Computed values

MgPtPdGa (Pmmm)
functional: MACE-MPA-0 (machine-learned potential)
E_form: -0.75 eV/atom

aluminum antimonide (AlSb), +2.25% shear strain between [110] and [001]
functional: DSH
theoretical energy gap: 1.74 eV
experimental value: unstrained AlSb (zincblende, F-43m): band gap 1.6 eV (0 K)

CuAg₂C₃N₃Se₃ (Cm)
functional: BLYP+U+D3(BJ)
average high-frequency dielectric constant: 3.900
zero-frequency electronic refractive index (directional average): 1.975

MoRhCu4 (F-43m)
functional: SOGGA
E_form: 0.11 eV/atom

B₃PAsSb (Imm2), at 6 GPa
functional: HSE06
theoretical smallest direct gap: 1.184 eV

ZrAsSe (Immm)
functional: PBEsol
atomic volume: 19.9 Å³/atom

TiTaN₂ (Pmmn), on the lattice of TiMoN2
functional: PBEsol
total EPC strength λ: 0.336
mean free path of electrons at room temperature: 7.589 nm

CdZn₅S₄Te₂ (Cm)
functional: r²SCAN
theoretical smallest direct gap: 1.295 eV

ordered In₀.₄Al₀.₆As₀.₆Sb₀.₄ (R3m)
functional: PET-OMat-S (machine-learned potential)
G_VRH: 24.52 GPa
Hill-averaged Young's modulus: 62.91 GPa
second-order elastic constant C11: 78.61 GPa
second-order elastic constant C12: 28.03 GPa
second-order elastic constant C13: 31.31 GPa
second-order elastic constant C33: 98.93 GPa

CsAg₂RhF₆ (R-3), +1.6% uniaxial strain along [11-20], other dimensions held
functional: r²SCAN
mean nearest-neighbor separation: 2.163 Å
d_min(Ag–first shell): 2.348 Å
longest Ag bond length in the first coordination shell: 2.620 Å

CaCuSn (P4/nmm)
functional: LDA
E_form: -0.49 eV/atom

ordered Ga₀.₂₅Al₀.₇₅N (Cm)
functional: PET-OMAD-S (machine-learned potential)
bulk modulus B0: 191 GPa